Calculated properties

bare InP(110) surface, neutral Si atom on P's site, 1.47 nm² cell by r²SCAN+rVV10 → average bond length between Si in the outermost atomic layer and its host neighbors 2.57 Å, average Si–host bond length for Si in the second atomic layer 2.56 Å, average bond length between Si in the third atomic layer and its host neighbors 2.57 Å, mean Si–host nearest-neighbor distance in the fourth atomic layer 2.54 Å, mean Si-host bond distance (Si in the 6th atomic layer) 2.54 Å